SiO₂(101) surface (α-cristobalite) bearing 4.9 OH/nm² as single silanols, reaction O-Zr(C5H5)(NMe2)2* + H2O → O-Zr(C5H5)(NMe2)(OH)* + HNMe2 (co-reactant's ligand exchange; following O-H* + ZrCp(NMe2)3 → O-Zr(C5H5)(NMe2)2* + HNMe2; the grafted Zr is bonded to one O of the surface), periodic surface cell, 1.63 nm² | r2SCAN+rVV10 | Bader partial charge of the reacting zirconium atom at the transition state: 2.48 e | Bader partial charge of the reacting nitrogen atom at the transition state: -1.24 e
clean Ru(0001) surface, band of the antisymmetric deformation of CH3 bonded to N (the lower in wavenumber of 2 such; 2 modes per cell) at the reacting site after the step Hf(NMe2)4 → Hf(NMe2)3* + NMe2*, supercell cross-section 1.0 nm² | PBEsol (remark: not checked against measurements; the product may have lower forms) | IR intensity per cell from the dynamic dipole normal to the surface: 2.7 km/mol
Sn–O bond cleavage in the tin silicate cluster model Sn(OH)₃–OSi(OH)₃ by aqueous H₂O₂ with the reagent's O–O bond left intact, plus 3 explicit H2O, etchant conc. 1 M, route beginning with attachment of the incoming group to the metal | ωB97M-V/C-PCM//B3LYP-D4 (remark: this method missed its lab check; includes the metal's uptake of water; the metal may hold too few waters; forms with a further bridge, which can be much lower, were left out) | relative Gibbs energy of the post-reaction complex (25 °C, separated reactants as zero): -1.3 kJ mol⁻¹
Ir_1 on Mo(211) | r2SCAN+rVV10 (remark: the program warned about an electronic state; the slab's magnetism may be an artefact) | nearest Mo neighbor distance at the minimum-energy binding site: 2.45 angstrom | perpendicular height over the clean surface's highest atom, in the most favorable site: 1.07 angstrom | Bader charge at the most stable site: -1.03 e | adatom local spin magnetic moment, magnitude, by Hirshfeld analysis at the energetically most favourable site: 0.01 μ_B
the reaction HCOOH* → COOH* + H* on Ir(211) | rev-vdW-DF2 (remark: this method missed its lab check; the saddle is mainly another motion than the bond's breaking) | E_a from the adsorbed reactant: 0.10 eV | TS energy vs. gas-phase reactant: -1.01 eV
clean Si(001)-(2×1) with a single substitutional Sb in the top layer, at the nearest equivalent site not directly bonded to the reaction site, reaction PH3(g) → PH2* + H* (dissociative adsorption) at the two atoms of one dimer (bare Si and bare Si), periodic surface cell, 2.36 nm² | transition-state theory on r2SCAN+rVV10 (remark: this method missed its lab check on barriers) | lg(r/s⁻¹) per free surface site, gas → TS, 1 Torr, 1000 °C: 4.5
amorphous InGaZnO4 (cooled at 3 K/ps), O atom (neighbours Zn at 1.99 Å (which has 5 O), Zn at 2.03 Å (5 O), Zn at 2.06 Å (4 O), In at 2.19 Å (4 O); 3.07 Å from the defect) at an O vacancy holding one H (charge 0; as H on metal; the missing O was bonded to 1 In, 1 Ga and 1 Zn; nearest metals Ga at 2.0 Å, In at 2.0 Å, Zn at 2.1 Å, Zn at 2.8 Å and Ga at 3.0 Å) | LAK on r2SCAN geometries (remark: a learned potential made the glass; it may ionize in a larger cell; this form is never the stable one in HSE06) | s-channel spin population in the atom's projector augmented-wave sphere: 0.007 electrons | p-orbital spin population in the atom's PAW sphere: 0.049 electrons
clean Si(001)-(2×1) surface, band of the rock of SiH2 bonded to Cl and Si (mixed with the motion of the slab's own bonds; one mode per cell) at the reacting site after the step SiH3Cl(g) → SiH2Cl* + H* (at the two atoms of one dimer (bare Si and bare Si)), supercell cross-section 2.4 nm² | rev-vdW-DF2 (remark: not checked against measurements; the product may have lower forms) | IR intensity per cell from the dynamic dipole normal to the surface: 1.6 km/mol